DFT results

## 6-atom rhodium cluster adsorbed on the α-cristobalite SiO2(101) surface bearing 2.4 trimethylsiloxy and 2.4 OH groups per nm², lowest-energy non-flat-lying structure
r2SCAN+rVV10 results
remark: may include a change of the surface itself; an atom lies within the surface
minimum Rh–Rh distance within the cluster: 2.47 Å
d_min(H_surf): 2.01 Å
net Bader charge of the cluster: 0.17 e
total Hirshfeld spin moment of the cluster: 7.7 μB
cluster/support interaction energy with the isolated cluster kept at its adsorbed geometry (positive for attraction): 2.58 eV